Simulation summary

The etch step *OH + *OH → *O + H2O(g) (H2O forming from OH and a neighbouring OH; once the site has reacted with 2 HF) on pristine monoclinic HfO<sub>2</sub>(-111) (1.31 nm² supercell) was studied in r2SCAN+rVV10 (remark: other bonds change too; the initial surface may have a lower form; the reference surface relaxed to a lower form), where its zero-point vibrational energy correction to the reaction energy, final state the separated products equals -0.12 eV.